When a free-standing (001) film of 6 cation layers cut from monoclinic (P21/c) Hf0.5Zr0.5O2 (Hf and Zr in alternate planes, with 1 × (O replaced by 2 F) on each face per 27 Å² cell) is calculated with r2SCAN+rVV10 (remark: not checked against measurements), the average M–F_2c bond length at the lower-vacuum-level surface is 2.14 Å, the mean net Bader charge of F with 2 nearest-neighbor cations at the face with the lower E_vac is -0.75 e, the average M–O_2c bond length at the lower-vacuum-level surface is 1.96 Å, the mean net Bader charge of O with 2 nearest-neighbor cations at the face with the lower E_vac is -1.23 e, the average M–O_3c bond length at the lower-vacuum-level surface is 2.09 Å and the mean net Bader charge of O with 3 nearest-neighbor cations at the face with the lower E_vac is -1.31 e.
We ran r2SCAN+rVV10 on a free-standing (111) film of 2 cation layers cut from polar orthorhombic (Pca21) HfO2 (polar axis c, with 1 × (F⁻ added on the positive face and O replaced by F on the negative face) per 45 Å² cell) (remark: not checked against measurements) and found that its avg. F bond length (F CN = 2, negative polar face) is 2.16 Å, its average Bader charge of 2-fold cation-coordinated fluorine at the negatively polarized surface is -0.78 e, its avg. O bond length (O CN = 2, negative polar face) is 1.99 Å, its average Bader charge of 2-fold cation-coordinated oxygen at the negatively polarized surface is -1.26 e, its avg. O bond length (O CN = 3, negative polar face) is 2.14 Å and its average Bader charge of 3-fold cation-coordinated oxygen at the negatively polarized surface is -1.33 e.
When a free-standing (001) film of 6 cation layers cut from polar orthorhombic (Pca21) ZrO2 (polar axis c, with 1 HF taken up on each face per 27 Å² cell, faces named by its polarization as cut) is calculated with r2SCAN+rVV10 (remark: not checked against measurements; the film left that phase as it relaxed, and what it became depends on the search), the ⟨M–F⟩ bond length of 2-coordinated F at the positive polar (P⁺) termination is 2.14 Å, the ⟨q_Bader⟩ of F_2c at the positive polar surface is -0.77 e, the ⟨M–O⟩ bond length of 2-coordinated O at the positive polar (P⁺) termination is 2.00 Å, the ⟨q_Bader⟩ of O_2c at the positive polar surface is -1.25 e, the ⟨M–O⟩ bond length of 3-coordinated O at the positive polar (P⁺) termination is 2.10 Å and the ⟨q_Bader⟩ of O_3c at the positive polar surface is -1.32 e.